Calculated properties

a Ga dangling bond (backed by two As and one O) near the interface of Al2O3 on cation-terminated In0.5Ga0.5As(001), 0.5 Å into the In0.5Ga0.5As from interface 1, the upper cation-terminated (001) face of In0.5Ga0.5As against Al2O3, total charge 0, reaction: Ga-H → H in one of that atom's back bonds | HISS + transition-state theory with a kT/h prefactor (remark: one path at one site in one model; the bonds that change differ from those named; not checked against measurements) | decadic logarithm of the forward rate constant in 1/s, corrected for zero-point energy, at 125 °C -5.6 | decadic logarithm of the forward rate constant in 1/s, corrected for zero-point energy, at 400 °C 2.2
undercoordinated Si atom with one dangling bond and one bond each to Ge, O and Si in the vicinity of the interface of SiO2 with strained Si0.5Ge0.5(001) lattice-matched to Si, 0.7 Å into the Si0.5Ge0.5 from interface 2, total charge 0, reaction: Si-H + HF → Si-F + H2 | HISS + transition-state theory with a kT/h prefactor (remark: one path at one site in one model; not checked against measurements) | decadic logarithm of the forward rate constant in 1/s, corrected for zero-point energy, at 125 °C -3.7 | decadic logarithm of the forward rate constant in 1/s, corrected for zero-point energy, at 400 °C 3.3
V_O near an interface of HfO2/SiO2/Si(110), 0.9 Å into the amorphous HfO2 from interface 2, the first interface of SiO2 with HfO2, total charge +1, reaction: H in the O vacancy → the vacancy + H on a nearby anion | r²SCAN + transition-state theory with a kT/h prefactor (remark: one path at one site in one model; not checked against measurements) | decadic logarithm of the forward rate constant in 1/s, corrected for zero-point energy, at 125 °C -26.7 | decadic logarithm of the forward rate constant in 1/s, corrected for zero-point energy, at 400 °C -10.3
O vacancy near the interface of amorphous SiO2 on monolayer MoS2, 8.0 Å into the amorphous SiO2 from interface 1, total charge +1, reaction: Si-H-Si → Si-Si + H on a nearby anion | r²SCAN+rVV10 + transition-state theory with a kT/h prefactor (remark: one path at one site in one model; may include a change elsewhere in the stack; not checked against measurements) | decadic logarithm of the forward rate constant in 1/s, corrected for zero-point energy, at 125 °C -16.1 | decadic logarithm of the forward rate constant in 1/s, corrected for zero-point energy, at 400 °C -4.0
regular Hf-O bond near the interface of amorphous HfO2 on monolayer MoS2, 1.6 Å into the amorphous HfO2 from interface 1, total charge 0, reaction: Hf-O + H2 → Hf-H + H-O | r²SCAN+rVV10 + transition-state theory with a kT/h prefactor (remark: one path at one site in one model; not checked against measurements) | decadic logarithm of the forward rate constant in 1/s, corrected for zero-point energy, at 125 °C 7.1 | decadic logarithm of the forward rate constant in 1/s, corrected for zero-point energy, at 400 °C 9.7
a Ge dangling bond (backed by three Ge) near the interface of GeO2 on Ge(001), 0.9 Å into the Ge from interface 1, total charge 0, reaction: Ge• + HCl → Ge-Cl + H | RPBE + transition-state theory with a kT/h prefactor (remark: one path at one site in one model; an end point may not be fully relaxed; may include a change elsewhere in the stack; not checked against measurements) | decadic logarithm of the forward rate constant in 1/s, corrected for zero-point energy, at 125 °C -6.2 | decadic logarithm of the forward rate constant in 1/s, corrected for zero-point energy, at 400 °C 1.8 | zero-point-corrected log10 of the reverse reaction rate in s⁻¹ at 125 °C 9.8 | zero-point-corrected log10 of the reverse reaction rate in s⁻¹ at 400 °C 11.3
a regular Si-O bond near the interface of HfO2/SiO2 on Si0.75Ge0.25(001) strained to Si, 1.7 Å into the amorphous SiO2 from interface 1, the upper (001) face of Si0.75Ge0.25 against SiO2, total charge 0, reaction: among the atoms of Si-O + H2, a step that breaks Hf-H and H-H and forms O-H and Si-H | HSE06 + transition-state theory with a kT/h prefactor (remark: one path at one site in one model; a more direct path may be much lower; not checked against measurements) | decadic logarithm of the forward rate constant in 1/s, corrected for zero-point energy, at 125 °C -24.4 | decadic logarithm of the forward rate constant in 1/s, corrected for zero-point energy, at 400 °C -8.9 | zero-point-corrected log10 of the reverse reaction rate in s⁻¹ at 125 °C 2.3 | zero-point-corrected log10 of the reverse reaction rate in s⁻¹ at 400 °C 6.9
vacant O site near the junction of SiO2 with the (110) surface of Si, 2.6 Å into the amorphous SiO2 from interface 1, total charge 0, reaction: Si-Si + H2 → Si-H + H-Si | RPBE + transition-state theory with a kT/h prefactor (remark: one path at one site in one model; may include a change elsewhere in the stack; not checked against measurements) | decadic logarithm of the forward rate constant in 1/s, corrected for zero-point energy, at 125 °C -15.2 | decadic logarithm of the forward rate constant in 1/s, corrected for zero-point energy, at 400 °C -3.5 | zero-point-corrected log10 of the reverse reaction rate in s⁻¹ at 125 °C -18.2 | zero-point-corrected log10 of the reverse reaction rate in s⁻¹ at 400 °C -5.3
O vacancy near the interface of SiO2 on both polar faces of 4H-SiC, 3.1 Å into the amorphous SiO2 from interface 1, the Si face, (0001), of 4H-SiC against SiO2, total charge 0, reaction: Si-Si + HF → Si-F + H-Si | HISS + transition-state theory with a kT/h prefactor (remark: one path at one site in one model; not checked against measurements) | decadic logarithm of the forward rate constant in 1/s, corrected for zero-point energy, at 125 °C 4.8 | decadic logarithm of the forward rate constant in 1/s, corrected for zero-point energy, at 400 °C 8.3 | zero-point-corrected log10 of the reverse reaction rate in s⁻¹ at 125 °C -19.7 | zero-point-corrected log10 of the reverse reaction rate in s⁻¹ at 400 °C -6.1
regular Si–O bond near the SiO2/Si0.75Ge0.25(001) interface, with the Si0.75Ge0.25 strained to Si, 0.8 Å into the amorphous SiO2 from interface 1, total charge 0, reaction: Si-O + HF → Si-F + H-O | r²SCAN + transition-state theory with a kT/h prefactor (remark: one path at one site in one model; not checked against measurements) | decadic logarithm of the forward rate constant in 1/s, corrected for zero-point energy, at 125 °C -7.9 | decadic logarithm of the forward rate constant in 1/s, corrected for zero-point energy, at 400 °C 0.8 | zero-point-corrected log10 of the reverse reaction rate in s⁻¹ at 125 °C 9.1 | zero-point-corrected log10 of the reverse reaction rate in s⁻¹ at 400 °C 10.9
regular Al-Sn bond near the interface of amorphous Al2O3 on SnO(001), 0.7 Å into the SnO from interface 1, total charge 0, reaction: Al-Sn + NH3 → Al-NH2 + H-Sn | HISS + transition-state theory with a kT/h prefactor (remark: one path at one site in one model; may include a change elsewhere in the stack; not checked against measurements) | decadic logarithm of the forward rate constant in 1/s, corrected for zero-point energy, at 125 °C -22.8 | decadic logarithm of the forward rate constant in 1/s, corrected for zero-point energy, at 400 °C -8.0 | zero-point-corrected log10 of the reverse reaction rate in s⁻¹ at 125 °C -9.0 | zero-point-corrected log10 of the reverse reaction rate in s⁻¹ at 400 °C 0.2
N3≡Ga• dangling bond near the SiO2/GaN polar-face interfaces, 0.7 Å into the GaN from interface 1, the Ga face, (0001), of GaN against SiO2, total charge 0, reaction: among the atoms of Ga-F + H2O, a step that breaks Ga-O, Ga-F and O-H and forms Ga-O, Ga-O and F-H | HSE06 + transition-state theory with a kT/h prefactor (remark: one path at one site in one model; a more direct path may be much lower; an end point may not be fully relaxed; may include a change elsewhere in the stack; not checked against measurements) | decadic logarithm of the forward rate constant in 1/s, corrected for zero-point energy, at 125 °C -4.9 | decadic logarithm of the forward rate constant in 1/s, corrected for zero-point energy, at 400 °C 2.6